the study of a defect (r2SCAN, against HSE06's band edges) gives interstitial Cu in SiO2 (space group Pm-3m) a defect formation energy at mid-gap under the most favorable growth conditions of 3.85 eV and an E_f(Cu_i) at E_F = E_VBM + E_g/2 with μ_Cu at its elemental value of 3.85 eV.